Calculated properties

compound & space group & system & functional & remark & result \\
\hline
Mn3FePt2 & P4/mmm & - & r2SCAN & - & average DOS within approximately ±0.2 eV of the Fermi level 0.527 states/eV per atom; spin polarisation in the vicinity of the Fermi level -28.40 %; highest spin moment of any atom 3.971 μB \\
Hf4 S6 Se1 Te1 & P3m1, no. 156 & - & HSE06 & doubtful: it includes the strain energy of another functional's geometry & formation enthalpy -1.61 eV atom⁻¹ \\
Co1 Fe2 & P$\bar{3}$m1, no. 164 & - & PBEsol & - & M$_{orb}$ for the most magnetic atomic species 0.053 μB \\
Cu1 Sc1 Te2 & I$\bar{4}$2d, no. 122 & - & HSE06 & - & formation enthalpy -0.83 eV atom⁻¹ \\
Br2 Ga1 I1 & P6$_3$/mmc, no. 194 & - & PBEsol & doubtful: it relaxed to a cell whose proportions differ from the given one's by over 8% & average electron effective mass 0.49 m_0 \\
Cl6 In2 Zr1 & P$\bar{3}$1m, no. 162 & at 6 GPa & HSE06 & - & computed E$_g$ (direct) 1.807 eV \\
Ge3Bi2Se6 & R3m & at 1 GPa & rev-vdW-DF2 & - & average DOS within approximately ±0.4 eV of the Fermi level 0.215 states/eV per atom \\
Nb2S2SeTe & - & sheet & HSE06 & doubtful: it includes the strain energy of another functional's geometry & formation enthalpy -0.97 eV atom⁻¹ \\
MnPb2 & I4/mcm & on the lattice of MnSn2 & PBEsol & - & average DOS within approximately ±0.4 eV of the Fermi level 0.641 states/eV per atom; spin polarisation in the vicinity of the Fermi level -18.98 %; highest spin moment of any atom 2.357 μB; E$_{MCA}$ (positive: easy axis, negative: easy plane) -0.043 meV atom⁻¹; MCA energy density (+ easy axis, − easy plane) -0.368 MJ/m³; M$_{orb}$ for the most magnetic atomic species 0.060 μB \\
Bi1 Sb1 Sn2 Te5 & Cmc2$_1$, no. 36 & - & LDA & doubtful: it includes the strain energy of another functional's geometry & formation enthalpy -0.05 eV atom⁻¹ \\
Co1 Ni2 Pt1 Si4 & Amm2, no. 38 & Amm2 order with 50% unlike pairs & HISS & - & average DOS within approximately ±0.4 eV of the Fermi level 0.201 states/eV per atom \\
Al3 As2 Ga1 P2 & Amm2, no. 38 & -2.4% biaxial strain in the (010) plane & HISS & - & computed E$_g$ 2.03 eV \\